Within transition-state theory on HSE06-D3(BJ)//r2SCAN+rVV10 with a ωB97M-V cluster correction, the etch step (*O)3SiF + CHF3(g) → (*O)2SiF2 + *OCHF2 (CHF3 breaking the Si-O back bond) on OH-functionalized amorphous SiO2 at 4.1 OH/nm² (at the Si that starts bonded to F at 1.58, O at 1.60, O at 1.61 and O at 1.63 Å, whose 1.63 Å bond breaks, 1.45 nm² cell) (remark: r2SCAN+rVV10 missed its lab check on barriers; one patch of a glass that a learned potential made; one site of one small amorphous model; the reference surface relaxed to a lower form; the saddle may be that of another motion; the surface is metastable, as it has a lower form) is found to have a log10 of the rate of passage through the TS in s⁻¹ per free site from the gas-phase reactant at 1 Torr and 25 °C of -33.3, a log10 of the rate of passage through the TS in s⁻¹ per free site from the gas-phase reactant at 1 Torr and 250 °C of -18.3, a log10 of the rate of passage through the TS in s⁻¹ per free site from the gas-phase reactant at 1 Torr and 600 °C of -10.2, a log10 of the rate constant in s⁻¹ for reaction from the adsorbed state at 25 °C of -26.9, a log10 of the rate constant in s⁻¹ for reaction from the adsorbed state at 250 °C of -10.2 and a log10 of the rate constant in s⁻¹ for reaction from the adsorbed state at 600 °C of -1.3.
Within transition-state theory on RPBE//r2SCAN+rVV10, the reaction Si4H10(g) → Si2H5* + Si2H5* (dissociative adsorption) at the two atoms of one dimer (bare Ge and bare Ge) on otherwise H-terminated Ge(001)-(2×1) (2.56 nm² cell) (remark: r2SCAN+rVV10 missed its lab check on barriers) is found to have a log rate (base 10, s⁻¹ per free site) with the gas at 1 Torr as the initial state, at 300 °C of -10.3, a log rate (base 10, s⁻¹ per free site) with the gas at 1 Torr as the initial state, at 400 °C of -8.8 and a log rate (base 10, s⁻¹ per free site) with the gas at 1 Torr as the initial state, at 500 °C of -7.7.
Within transition-state theory on rev-vdW-DF2//r2SCAN+rVV10, the reaction GeH4(g) + Cl* → GeH3* + HCl(g) (exchange with a surface group; the two bonds swap partners) at a surface Si atom on chlorine-terminated Si(001)-2×1 surface (2.36 nm² cell) (remark: not checked against measurements) is found to have a log rate (base 10, s⁻¹ per free site) with the gas at 1 Torr as the initial state, at 400 °C of -9.2, a log rate (base 10, s⁻¹ per free site) with the gas at 1 Torr as the initial state, at 600 °C of -6.3, a log rate (base 10, s⁻¹ per free site) with the gas at 1 Torr as the initial state, at 800 °C of -4.4 and a log rate (base 10, s⁻¹ per free site) with the gas at 1 Torr as the initial state, at 1000 °C of -3.2.
Within transition-state theory on r2SCAN+rVV10, the etch step (*Ge)2(*GeH)Si(OH) + H2O(g) → (*Ge)(*GeH)Si(OH)2 + *GeH (H2O breaking the Si-Ge back bond) on H/Si0.5Ge0.5(100)-(2×1) at a coverage of one H on each dimer atom (at the Si that starts bonded to O at 1.66, Ge at 2.39, Ge at 2.39 and Ge at 2.46 Å, whose 2.39 Å bond breaks, 1.22 nm² cell) (remark: this method missed its lab check on barriers; one random arrangement of the alloy) is found to have a log10 of the rate of passage through the TS in s⁻¹ per free site from the gas-phase reactant at 1 Torr and 25 °C of -12.9, a log10 of the rate of passage through the TS in s⁻¹ per free site from the gas-phase reactant at 1 Torr and 250 °C of -6.4, a log10 of the rate of passage through the TS in s⁻¹ per free site from the gas-phase reactant at 1 Torr and 600 °C of -2.9, a log10 of the rate constant in s⁻¹ for reaction from the adsorbed state at 25 °C of -11.2, a log10 of the rate constant in s⁻¹ for reaction from the adsorbed state at 250 °C of -1.4 and a log10 of the rate constant in s⁻¹ for reaction from the adsorbed state at 600 °C of 3.8.